Computed values

[PBEsol] lanthanum bismuth gallium oxide LaBiGa2O6 [I-42m, tetragonal]: electron effective mass = 0.35 electron masses